monoclinic Sn2TeSe4S2 (space group C2, no. 5)
functional: LDA
remark: doubtful: it includes the strain energy of another functional's geometry
mixing enthalpy with respect to P-31m Sn2TeS6 and P-31m Sn2TeSe6: 2.290 meV/atom